Simulation summary

Q: What does MS2 give for Ag$_2$HgI$_4$ (silver mercury iodide) (I-4, #82) (remark: doubtful: it includes the strain energy of another functional's geometry)?
A: The formation energy is -0.33 eV per atom.

Q: What does r2SCAN+rVV10 give for Ge$_2$InSbTe$_5$ (R3m, #160) (lattice parameters set to Ge$_2$BiSbTe$_5$ values)?
A: The average nearest-neighbor distance is 2.910 Å and the mean In-site bond distance (CN = 6) is 3.000 Å.

Task: estimate the r2SCAN result for NaPb (P4/mmm).
Answer: DOS within ~0.2 eV of E$_F$ 0.439 states/eV per atom and average Fermi velocity 10.65 10⁵ m/s

Task: estimate the PBEsol result for Mg3CdHgSSe4 (Pm) (-1.2% biaxial strain in the (001) plane).
Answer: harmonic average of the effective mass of holes over crystal directions 0.272 m_e, strain energy 2.151 meV atom⁻¹ and average in-plane stress (tensile positive) -1.043 GPa